Calculated properties

| Formula | Space group | Case | Functional | Result |
|---|---|---|---|---|
| Sn2Ge5Se7 | R-3m | -3% biaxial strain in the (0001) plane | r2SCAN meta-GGA | volume 23 Å³ per atom |
| KHS (potassium hydrosulfide) | Pmc2₁ | - | DD-r2SCANH | calculated band gap 6.2 eV |